tetragonal YCo2Ge2 (#139), (100) surface plane, 3.9 Å film / DFT-PBEsol / mean nearest-neighbour distance 2.388 Å / distance between the top and bottom atomic planes of the slab 2.776 Å / closest atom–atom distance 2.328 Å
δ′-Ti2N (#141), (110) surface plane, 5.8 Å film / DFT-PBE / WF 3.27 eV
MgHf2O5 (Cmcm), (001) surface, 10.4 Å film / DFT (LDA) / theoretical smallest direct gap 4.024 eV
orthorhombic Ba3Al2Si2 (#71), (100) surface plane, 6.4 Å film / DFT-PBEsol / surface formation energy 0.84 J m-2
monoclinic ordered HfZr0.5Ti0.5NbN3 (#5) / DFT-PBE (remark: doubtful: it includes the strain energy of another functional's geometry) / ΔH_mix relative to HfTiNbN3 (Imm2) and HfZrNbN3 (Imm2) 2.939 meV atom⁻¹
monoclinic ScYSi2O7 (#5) / DFT (r2SCAN) / lattice parameter a 6.716 Å / cell length b 8.680 Å / lattice parameter c 4.683 Å / mass per unit volume 3.751 g/cm³ / mean nearest-neighbour distance 1.724 Å / average bond length from Y to its 6 closest atoms 2.283 Å
orthorhombic NiGe (Pnma), Al substituting for Ge, 1 in 16 / MACE-MPA-0 (machine-learned potential) / substitution energy E_sub -0.41 eV
rhombohedral Li2MnV3O8 (#146), neutral O-site vacancy (next to 1 Mn and 3 V), 28-atom cell / DFT-PBEsol / theoretical gap between the highest occupied and lowest unoccupied levels 0.100 eV